Calculated properties

## BiLa2Te(101) slab (#141), 11.6 Å thin film
DFT (LDA) results
remark: doubtful: it includes the strain energy of another functional's geometry
surface formation energy: 0.9 J m-2

## B-Ta2O5(001) slab, 8.0 Å thin film
MACE-MPA-0+D3(BJ) (machine-learned potential) results
surface formation energy: 1.6 J m-2

## Ag6CaSr2(10-10) slab (#191), 21.2 Å thin film
DFT (r2SCAN) results
surface formation energy: 0.8 J m-2

## YTlGeBr6 (P312), (11-20) surface, 7.2 Å film
DFT-PBEsol results
surface formation energy: 0.2 J m-2

## GaCuZr(010) slab (#62), 6.2 Å thin film
hybrid DFT (HSE06) results
remark: doubtful: it includes the strain energy of another functional's geometry
surface formation energy: 1.9 J m-2

## tetragonal scheelite VBiO4(101) slab, 4.7 Å thin film
DFT (r2SCAN) results
surface formation energy: 0.3 J m-2

## WMoGe2Si2 (Amm2), (010) surface, 4.6 Å film
HISS results
remark: doubtful: it includes the strain energy of another functional's geometry
surface formation energy: 2.3 J m-2

## Ti3Cu2O (P4132), (001) surface, 5.0 Å film
hybrid DFT (HSE06) results
remark: doubtful: it includes the strain energy of another functional's geometry
surface formation energy: 2.1 J m-2